scheelite-type lutetium orthovanadate (I41/a, #88), +1.5% shear strain between [001] and [100]
functional: DFT (PBEsol)
harmonic mean of the directional hole effective masses: 1.998 m0
E_strained − E_unstrained: 0.473 meV atom⁻¹
σ_shear: 0.885 GPa

LuRhH6 (R-3m)
functional: MS0
harmonic mean of the directional hole effective masses: 0.248 m0

CuAgCs2Te2 (P-6m2, #187)
functional: DFT (r2SCAN)
harmonic mean of the directional hole effective masses: 0.202 m0
GH: 15.51 GPa
aggregate Young's modulus Y (VRH): 39.16 GPa
C11: 61.69 GPa
C12: 27.92 GPa

Lu2Ge2O5 (P-3m1, #164)
functional: DFT (r2SCAN)
harmonic mean of the directional hole effective masses: 1.552 m0
median photon energy of the optical transitions: 5.341 eV

Al3GaAs4 (P-43m, #215)
functional: DFT (LDA)
harmonic mean of the directional hole effective masses: 0.199 m0

C18H14N2S4 (P21/c, #14), -1% biaxial strain in the (100) plane
functional: r²SCAN+D3(BJ)
remark: doubtful
harmonic mean of the directional hole effective masses: 4.017 m0

C6H18SSi2 (C2/c, #15), at 4 GPa
functional: HSE06+D3
remark: doubtful
harmonic mean of the directional hole effective masses: 3.198 m0

β-TaNO (P21/c, #14), at 5 GPa
functional: DFT (r2SCAN)
harmonic mean of the directional hole effective masses: 1.255 m0

LuYH2O2S2 (Pm, #6), +2.4% biaxial strain in the (001) plane
functional: TASK
harmonic mean of the directional hole effective masses: 1.178 m0
median photon energy of the optical transitions: 8.515 eV

Cs2Li4UO6 (P-3m1)
functional: r²SCAN+D3(BJ)-ATM
harmonic mean of the directional hole effective masses: 1.480 m0

Ba2Al3InO8 (P3)
functional: DFT (PBEsol)
remark: doubtful
harmonic mean of the directional hole effective masses: 2.815 m0

C6Br4O6Ru2 (C2/m), +1.2% shear strain between [100] and [010]
functional: rVV10
remark: doubtful
harmonic mean of the directional hole effective masses: 5.432 m0